DFT results

With MACE-MPA-0 (machine-learned potential), we obtain for ordered MgSe0.8Te0.2 (I4/mmm) a lowest zone-centre optic mode frequency (negative when imaginary) of 50.48 1/cm.